With DFT-PBEsol, we obtain for cubic Sr$_{2}$NiWO$_{6}$ (Fm-3m) (-0.8% biaxial strain in the (111) plane) a lattice constant a of 7.815 Å, a density of 7.149 g/cm³, a mean distance to the nearest neighbour of 2.087 Å, a shortest distance from Sr to its first shell of neighbours of 2.750 Å, a longest distance from Sr to its first shell of neighbours of 2.778 Å and a strain normal to the (111) plane of 0.666 %. In experiments on Sr2NiWO6 (tetragonal double perovskite, I4/m), the density is 6.97 g/cm³ (powder, nanostructure, 292 K, X-ray density, nanocrystalline, 49 nm crystallites, XRD Rietveld refinement).

With DFT-PBEsol, we obtain for orthorhombic perovskite NaTaO$_{3}$ (Pnma) (at 8 GPa) a lattice constant a of 5.447 Å, a lattice constant b of 7.647 Å, a lattice constant c of 5.348 Å, a density of 7.513 g/cm³, a mean distance to the nearest neighbour of 2.031 Å and a shortest distance from Na to its first shell of neighbours of 2.291 Å. When NaTaO3 (perovskite type, Pnma) at ambient pressure is measured, the density is 7.119 g/cm³ (X-ray cell volume). When NaTaO3 (perovskite, slightly distorted cubic, Pnma) is measured, a = 3.88 Å (298 K, pseudocubic cell, on the paper's own axes).

Calculations on Cu$_{5}$Al$_{3}$ (P-6m2) with DFT-PBE yield a lattice constant a of 4.102 Å, a lattice constant c of 7.556 Å, a density of 6.013 g/cm³ and a mean distance to the nearest neighbour of 2.424 Å.

With DFT-PBEsol, we obtain for Ta$_{2}$O$_{5}$ (Pmm2) (+1% biaxial strain in the (001) plane) a lattice constant a of 3.873 Å, a lattice constant b of 7.383 Å, a lattice constant c of 6.151 Å, a density of 8.345 g/cm³, a mean distance to the nearest neighbour of 1.943 Å and a shortest distance from Ta to its first shell of neighbours of 1.926 Å. In experiments on unstrained Ta2O5 (phase not stated), the density is 8.2 g/cm³ (printed as specific gravity).

With DFT-PBE, we obtain for Ti3B2Si (P63/mmc) (+0.8% biaxial strain in the (0001) plane) a lattice constant a of 3.173 Å, a lattice constant c of 18.28 Å, a density of 4.028 g/cm³, a mean distance to the nearest neighbour of 2.304 Å, a shortest distance from Si to its first shell of neighbours of 2.702 Å and a longest distance from Si to its first shell of neighbours of 2.702 Å.

With DFT-PBE, we obtain for Ge$_{2}$SiN$_{4}$ (P2$_{1}$/m) (+2% uniaxial strain along [001]) a lattice constant a of 7.932 Å, a lattice constant b of 3.042 Å, a lattice constant c of 8.135 Å, a density of 4.498 g/cm³, a mean distance to the nearest neighbour of 1.793 Å and a shortest distance from Ge to its first shell of neighbours of 1.842 Å.

With DFT-PBE, we obtain for La5LuO9 (P3m1) a lattice constant a of 3.890 Å, a lattice constant c of 18.35 Å, a density of 7.000 g/cm³ and a mean distance to the nearest neighbour of 2.389 Å.

Calculations on Li$_{3}$TaSe$_{2}$Te$_{2}$ (Cmm2) with DFT-PBEsol yield a lattice constant a of 8.642 Å, a lattice constant b of 9.379 Å, a lattice constant c of 6.379 Å, a density of 3.950 g/cm³ and a mean distance to the nearest neighbour of 2.520 Å.